Computed values

harmonic transition-state theory on r²SCAN+rVV10//rev-vdW-DF2 predicts that SiClCH2CHCH2* dissociation to SiCH2CHCH2* + Cl* on Ni-terminated δ-Ni2Si(100) (cell axes ordered b < a < c) (remark: the same calculation in rev-vdW-DF2 missed its lab check on barriers) has a base-10 logarithm of the forward reaction rate constant in s⁻¹ at 200 °C of 9.5, a base-10 logarithm of the forward reaction rate constant in s⁻¹ at 300 °C of 10.1, a base-10 logarithm of the forward reaction rate constant in s⁻¹ at 400 °C of 10.5 and a log₁₀(k_−1/s⁻¹), reverse step, per site with θ = 1 for each reacting adsorbate, T = 300 °C of 7.5.

HSE06 ΔSCF on r²SCAN geometries predicts that a Ga atom (with a share of the trapped electrons; neighbours O at 1.87, 1.88 and 1.89 Å; nearest metal In at 2.70 Å; 1.62 Å from the defect) at an O vacancy (charge 0; the missing O was bonded to 2 In and 1 Ga; nearest metals Ga at 1.6 Å, In at 1.8 Å, In at 2.4 Å, Ga at 3.4 Å and In at 3.6 Å) in a-InGaZnO4 (low density, 4.75 g/cc) (remark: not checked against measurements; a learned potential made the glass) has a Ga 2p chemical shift in binding energy, referenced to the average of all Ga sites in the defect-free film of -0.22 eV.

ωB97M-V//r²SCAN+rVV10 gives tetrakis(dimethylamido)zirconium adsorbed on a full inhibitor layer of (dimethylamino)trimethylsilane (bound by SiMe3(NMe2) + H* → SiC3H9* + C2H7N; 2.8 per nm²) on amorphous SiO2 with 4.1 OH per nm² (1.45 nm² cell) (remark: not checked against measurements; one patch of a glass that a learned potential made; the slab has a lower form) an adsorption energy for molecular (undissociated) adsorption, negative if favorable of -0.88 eV.

r²SCAN predicts that a freestanding 0.85 nm (0001) film of hexagonal Ru (elemental ruthenium) (P6_3/mmc) (4-layer slab) has an optimized spacing between layers 1 and 2, counted from the top surface of 2.051 Å, an optimized spacing between layers 2 and 3, counted from the top surface of 2.150 Å and an optimized spacing between layers 3 and 4, counted from the top surface of 2.051 Å.

RPBE//r²SCAN+rVV10 gives the reaction OH(surface) + HF(g) → F(surface) + H2O(g) on hydroxylated rutile SnO2(110), with 4.7 terminal OH and 4.7 bridging OH per nm², after replacing 4.7 OH per nm² by F (in-plane supercell area: 1.29 nm2) (remark: not checked against measurements; sensitive to the slab's thickness) an average reaction energy from zero to this coverage of -0.31 eV and a coverage-averaged reaction energy, 2.3 nm⁻² → this coverage of -0.30 eV.

harmonic transition-state theory on r²SCAN+rVV10//rev-vdW-DF2 predicts that the reaction MoCpN(CO)* → MoCp(CO)* + N* on Mo(110) (remark: the same calculation in rev-vdW-DF2 missed its lab check on barriers) has a base-10 logarithm of the forward reaction rate constant in s⁻¹ at 200 °C of 4.4, a base-10 logarithm of the forward reaction rate constant in s⁻¹ at 300 °C of 5.9 and a base-10 logarithm of the forward reaction rate constant in s⁻¹ at 400 °C of 7.0.

HSE06 on r²SCAN geometries gives an O atom (bonded to 3 In and 1 Ga; to 2 In and 1 Ga without the defect; 2.68 Å from the defect) at interstitial H (charge -1; as H on metal; nearest metals In at 1.8 Å, Ga at 2.4 Å, In at 2.6 Å, In at 3.2 Å and Zn at 3.4 Å) in amorphous indium gallium zinc oxide with an atomic ratio of In:Ga:Zn = 2:1:1 (remark: such values missed their lab check; a learned potential made the glass; usually not the lowest form at this charge; includes a lasting rearrangement of the glass) a ¹⁷O quadrupole coupling C_Q (eQV_zz/h) of 4.33 MHz.

PBEsol + Landauer transport predicts that Si substituting for Ti at the asymmetric 82° grain boundary (-1 3 -2)/(-1 0 1) in C54 TiSi2 (lowest arrangement found, 9.93 antisite atoms per nm², with a the shortest axis and c the longest) (remark: the same calculation in r2SCAN missed its lab check on pure metals' clean boundaries; includes any change in the boundary's own structure; a lower structure may exist) has an additional specific resistance due to the solute of 1.29 fΩ m².

harmonic transition-state theory on optB88-vdW//rev-vdW-DF2 predicts that splitting of SiHOC(CH3)(CHC(CH3)(O))* on Rh(111) into co-product adsorbates acetylacetonate (acac*) and SiH* (acac: acetylacetonate) (remark: the same calculation in rev-vdW-DF2 missed its lab check on barriers; the saddle has no imaginary mode on a rigid slab) has a base-10 logarithm of the forward reaction rate constant in s⁻¹ at 200 °C of 5.0, a base-10 logarithm of the forward reaction rate constant in s⁻¹ at 300 °C of 6.4, a base-10 logarithm of the forward reaction rate constant in s⁻¹ at 400 °C of 7.4 and a log₁₀(k_−1/s⁻¹), reverse step, per site with θ = 1 for each reacting adsorbate, T = 300 °C of 9.1.

PBE0-D3(BJ)//ωB97X-D3(BJ) predicts that the gas-phase dissociative electron attachment e⁻ + Ir(CO)(PF3) → Ir(CO)⁻ + PF3 (remark: not checked against measurements; includes a large, rough spin-orbit shift) has a thermodynamic threshold (T = 0 K) of 0.73 eV.

transition-state theory on optB88-vdW//r²SCAN+rVV10 gives tetrakis(dimethylamido)hafnium adsorbed on a full inhibitor layer of aniline (bound by aniline + OH* → C6H6N* + H2O; 4.2 per nm²), less one molecule per cell, on a-HfO2 (6.7 OH/nm²) (1.19 nm² supercell, gas pressure 10 Pa) (remark: not checked against measurements; one patch of a glass that a learned potential made; with estimated vibrations) a base-10 logarithm of the equilibrium fractional coverage of the intact adsorbate at 250 °C, without reactions of -4.9.

PBEsol predicts that perovskite SrTiO3 with 4 Ca for Sr in 8 formula units (one quasi-random cell, (001) film at -1% biaxial strain, space group Pm, pseudocubic axes a ≤ b) (remark: not checked against measurements; the perovskite cell's tilts and polarity may come from its cation order; for one orientation of the dopants; the cell is polar, so this may be a frozen ferroelectric's response; omits the quantum motion that keeps real SrTiO3 non-polar; includes local shifts around the defects) has an ionic polarization P_ion (nominal charges) of 18.6 μC/cm2.

r²SCAN ΔSCF on r²SCAN+rVV10 geometries gives a surface Mg atom (bonded to 5 O, and to F of the adsorbate; level with the adsorbate-free surface's top heavy atom) beside reacted F2 (split into 2 × F (on Mg)) on clean MgO(100) (at a coverage of 0.71/nm²) (remark: its lab check passed, but had no case like this; other products may be lower) a Mg 2p3/2 CLS relative to the substrate component of 1.07 eV, a Mg 2p3/2 BE shift from the substrate line (initial-state part only) of 0.71 eV and a final-state contribution to the Mg 2p3/2 core-level shift relative to the substrate peak of 0.36 eV.

PBEsol + a Boltzmann size-effect model predicts that rhombohedral LaNi2Si (R-3m) (single-crystalline, specularity parameter p = 0, average over crystal orientations) (remark: not checked against measurements; its bulk resistivity comes from a calculation that missed its lab check) has a ρ_film (5 nm, 295 K) of 39.0 μΩ·cm, a ρ_film (10 nm, 295 K) of 31.7 μΩ·cm, a ρ_film (20 nm, 295 K) of 28.0 μΩ·cm and a ρ_film (50 nm, 295 K) of 25.9 μΩ·cm.

RPBE on rescaled r²SCAN geometries gives a freestanding 1.17 nm (11-20) film of hexagonal TaN (tantalum(III) nitride) (P-6m2) (8-layer slab) (remark: this method missed its lab check on elements' work functions) a WF of 4.15 eV.

harmonic transition-state theory on RPBE//rev-vdW-DF2 gives the surface reaction HCHO* → CH2* + O* on the Si-terminated MnP-type RhSi(011) surface (axes b < a < c) a base-10 logarithm of the forward reaction rate constant in s⁻¹ at 200 °C of 0.9, a base-10 logarithm of the forward reaction rate constant in s⁻¹ at 300 °C of 3.1, a base-10 logarithm of the forward reaction rate constant in s⁻¹ at 400 °C of 4.7, a log₁₀(k_−1/s⁻¹), reverse step, per site with θ = 1 for each reacting adsorbate, T = 300 °C of 5.6 and a log10 of the reactive sticking coefficient at 300 °C of -6.4.